When a neutral vacant Pb site (VPb) in ordered PbS₀.₅Se₀.₅ [R3̄m] (calculated in a cell of 28 atoms) is calculated with GGA-PBEsol, the mean outward relaxation of the nearest neighbours around the defect is 0.106 Å and the largest displacement of a host atom is 0.156 Å. When a neutral vacant Ge site (VGe) in KAgGeF₆ [F4̄3m] (calculated in a cell of 36 atoms) is calculated with GGA-PBE, the mean outward relaxation of the nearest neighbours around the defect is 0.494 Å and the largest displacement of a host atom is 0.503 Å. When a neutral Mg vacancy (site 1 of 2) in Mg [R-3m] (27-atom cell) is calculated with GGA-PBE, the mean outward relaxation of the nearest neighbours around the defect is -0.025 Å and the largest displacement of a host atom is 0.032 Å. We ran r2SCAN meta-GGA on a neutral Y antisite on the Sc site (YSc) in YScO₃ [P1̄] (calculated in a cell of 30 atoms) and found that its mean outward relaxation of the nearest neighbours around the defect is 0.078 Å and its largest displacement of a host atom is 0.238 Å.